[r²SCAN + spin-orbit coupling] Ba3Al2Sn2 [Immm, No. 71], crystal structure from r²SCAN, cell edges a, b, c in order of increasing length: ballistic conductance per unit area across the (001) plane = 0.0455 ×10¹⁵ S/m², ballistic conductance per unit area across the (100) plane = 0.196 ×10¹⁵ S/m², ballistic conductance per unit area across the (010) plane = 0.149 ×10¹⁵ S/m², ballistic conductance per unit area across the (110) plane = 0.187 ×10¹⁵ S/m², ballistic conductance per unit area across the (101) plane = 0.192 ×10¹⁵ S/m², ballistic conductance per unit area across the (011) plane = 0.145 ×10¹⁵ S/m²
[DFT-PBEsol] Rh8Zn5B4 [Cmmm, No. 65], relaxed using the r2SCAN functional, c the shortest axis and b the longest: ballistic conductance per unit area across the (111) plane = 0.508 ×10¹⁵ S/m²
[LAK] orthorhombic Pd2Sn, relaxed using the r2SCAN functional, b the shortest axis and c the longest: ballistic conductance per unit area across the (001) plane = 0.464 ×10¹⁵ S/m², ballistic conductance per unit area across the (100) plane = 0.547 ×10¹⁵ S/m², ballistic conductance per unit area across the (010) plane = 0.584 ×10¹⁵ S/m², ballistic conductance per unit area across the (110) plane = 0.580 ×10¹⁵ S/m², ballistic conductance per unit area across the (101) plane = 0.505 ×10¹⁵ S/m², ballistic conductance per unit area across the (011) plane = 0.557 ×10¹⁵ S/m²
[DFT (r2SCAN)] YRhGa [Pnma, No. 62], relaxed using the r2SCAN functional, b the shortest axis and c the longest: ballistic conductance per unit area across the (111) plane = 0.567 ×10¹⁵ S/m²
[r²SCAN + spin-orbit coupling] Pd2PbBi [Cmc2_1, No. 36], relaxed using the r2SCAN functional, b the shortest axis and c the longest: ballistic conductance per unit area across the (001) plane = 0.273 ×10¹⁵ S/m², ballistic conductance per unit area across the (100) plane = 0.325 ×10¹⁵ S/m², ballistic conductance per unit area across the (010) plane = 0.336 ×10¹⁵ S/m², ballistic conductance per unit area across the (110) plane = 0.354 ×10¹⁵ S/m², ballistic conductance per unit area across the (101) plane = 0.322 ×10¹⁵ S/m², ballistic conductance per unit area across the (011) plane = 0.316 ×10¹⁵ S/m²
[LAK] LuPdAl [P-62m, No. 189], geometry optimized at the r²SCAN level: ballistic conductance per unit area across the (0001) plane = 0.750 ×10¹⁵ S/m², ballistic conductance per unit area across the (10-10) plane = 0.452 ×10¹⁵ S/m², ballistic conductance per unit area across the (11-20) plane = 0.458 ×10¹⁵ S/m², ballistic conductance per unit area across the (10-11) plane = 0.750 ×10¹⁵ S/m²
[DFT (r2SCAN)] ZrRuSi [P-62m, No. 189], geometry optimized at the r²SCAN level: ballistic conductance per unit area across the (0001) plane = 0.807 ×10¹⁵ S/m², ballistic conductance per unit area across the (10-10) plane = 0.225 ×10¹⁵ S/m², ballistic conductance per unit area across the (11-20) plane = 0.223 ×10¹⁵ S/m², ballistic conductance per unit area across the (10-11) plane = 0.711 ×10¹⁵ S/m²
[DFT (r2SCAN)] Sc3RuC4 [Immm], r2SCAN structure, axes a < b < c (remark: the lattice has imaginary phonons at 295 K in one or more functionals): ballistic conductance per unit area across the (001) plane = 0.155 ×10¹⁵ S/m², ballistic conductance per unit area across the (100) plane = 0.376 ×10¹⁵ S/m², ballistic conductance per unit area across the (010) plane = 0.461 ×10¹⁵ S/m², ballistic conductance per unit area across the (110) plane = 0.374 ×10¹⁵ S/m², ballistic conductance per unit area across the (101) plane = 0.367 ×10¹⁵ S/m², ballistic conductance per unit area across the (011) plane = 0.440 ×10¹⁵ S/m²
[DFT-PBEsol] TiNiGe [Pnma], r2SCAN structure, axes b < a < c: ballistic conductance per unit area across the (001) plane = 0.0611 ×10¹⁵ S/m², ballistic conductance per unit area across the (100) plane = 0.0497 ×10¹⁵ S/m², ballistic conductance per unit area across the (010) plane = 0.0799 ×10¹⁵ S/m², ballistic conductance per unit area across the (110) plane = 0.0758 ×10¹⁵ S/m², ballistic conductance per unit area across the (101) plane = 0.0575 ×10¹⁵ S/m², ballistic conductance per unit area across the (011) plane = 0.0777 ×10¹⁵ S/m²
[LAK] Ba5Sn3 [I4/mcm, No. 140], geometry optimized at the r²SCAN level (remark: its Fermi surface is small, so slight doping could change this greatly): ballistic conductance per unit area across the (001) plane = 0.0198 ×10¹⁵ S/m², ballistic conductance per unit area across the (100) plane = 0.0468 ×10¹⁵ S/m², ballistic conductance per unit area across the (110) plane = 0.0480 ×10¹⁵ S/m², ballistic conductance per unit area across the (101) plane = 0.0437 ×10¹⁵ S/m², ballistic conductance per unit area across the (111) plane = 0.0461 ×10¹⁵ S/m²
[r²SCAN + spin-orbit coupling] mitrofanovite Pt3Te4 [R-3m, No. 166], geometry optimized at the r²SCAN level (remark: without dispersion, so weakly bound layers or chains may lie too far apart): ballistic conductance per unit area across the (0001) plane = 0.201 ×10¹⁵ S/m², ballistic conductance per unit area across the (10-10) plane = 0.396 ×10¹⁵ S/m², ballistic conductance per unit area across the (11-20) plane = 0.388 ×10¹⁵ S/m², ballistic conductance per unit area across the (10-11) plane = 0.398 ×10¹⁵ S/m²
[DFT (r2SCAN)] L12 Cu3Au [Pm-3m, No. 221] (remark: not checked against measurements): ballistic conductance per unit area across the (001) plane = 0.783 ×10¹⁵ S/m², ballistic conductance per unit area across the (110) plane = 0.834 ×10¹⁵ S/m², ballistic conductance per unit area across the (111) plane = 0.831 ×10¹⁵ S/m², orientation-averaged ballistic conductance per unit area = 0.814 ×10¹⁵ S/m²
[DFT-PBEsol] Nb3Ni2Si [Fd-3m], r2SCAN structure: ballistic conductance per unit area across the (001) plane = 0.293 ×10¹⁵ S/m², ballistic conductance per unit area across the (110) plane = 0.295 ×10¹⁵ S/m², ballistic conductance per unit area across the (111) plane = 0.298 ×10¹⁵ S/m²
[TASK] B2 PdCu (remark: not checked against measurements): ballistic conductance per unit area across the (001) plane = 0.762 ×10¹⁵ S/m², ballistic conductance per unit area across the (110) plane = 0.661 ×10¹⁵ S/m², ballistic conductance per unit area across the (111) plane = 0.693 ×10¹⁵ S/m², orientation-averaged ballistic conductance per unit area = 0.701 ×10¹⁵ S/m²
[DFT (r2SCAN)] C14 SrMg2 [P63/mmc], r2SCAN structure: ballistic conductance per unit area across the (0001) plane = 0.327 ×10¹⁵ S/m², ballistic conductance per unit area across the (10-10) plane = 0.360 ×10¹⁵ S/m², ballistic conductance per unit area across the (11-20) plane = 0.375 ×10¹⁵ S/m², ballistic conductance per unit area across the (10-11) plane = 0.372 ×10¹⁵ S/m²
[DFT (r2SCAN)] pyrite-type RhSe2, geometry optimized at the r²SCAN level: ballistic conductance per unit area across the (001) plane = 0.601 ×10¹⁵ S/m², ballistic conductance per unit area across the (110) plane = 0.621 ×10¹⁵ S/m², ballistic conductance per unit area across the (111) plane = 0.624 ×10¹⁵ S/m²